First-principles data

We ran DFT (r2SCAN) on the (001) CuPd2Sr3 surface in Pnma and found that its vacuum work function is 2.77 eV.

We ran the study of adsorption in HSE06 (starting from r²SCAN's structures) on the (010) Nb5Te surface in Cmmm and found that its hydrogen adsorption energy calculated with the HSE06 hybrid functional is -0.99 eV, its nitrogen adsorption energy calculated with the HSE06 hybrid functional is -2.86 eV and its E_ads(H) − E_ads(N) (HSE06) is 1.86 eV.